First-principles data

Formula	Space group	Functional	Formation energy [eV/atom]
GdPtAu3B	P6/mmm, No. 191	PBE+U	-0.2